DFT results

r²SCAN predicts that a two-dimensional crystal of ordered Hf0.4Zr0.6S2 (-2.4% biaxial strain in its plane) has an electron affinity of 5.32 eV.
r²SCAN gives a sheet of Sc2Se2Te (+1.2% biaxial strain in its plane) an electron affinity of 4.55 eV.
HSE06@PBE predicts that a two-dimensional crystal of ordered BaSn0.5Ge0.5Se2 (remark: doubtful) has an electron affinity of 2.46 eV.
PBEsol predicts that a sheet of Sb2Se2Te (+1.6% biaxial strain in its plane) (remark: doubtful) has an electron affinity of 4.98 eV.
r²SCAN predicts that a sheet of HfZrSn2Se8 has an electron affinity of 5.25 eV.
PBE predicts that a two-dimensional crystal of sodium tetraiodoindate has an electron affinity of 4.91 eV.
LDA gives a two-dimensional crystal of Bi3S2Sb3SeTe6 (+0.8% biaxial strain in its plane) (remark: doubtful) an electron affinity of 4.46 eV.
PBE gives a sheet of ScBiSb2Te6 (+1% biaxial strain in its plane) (remark: doubtful) an electron affinity of 4.02 eV.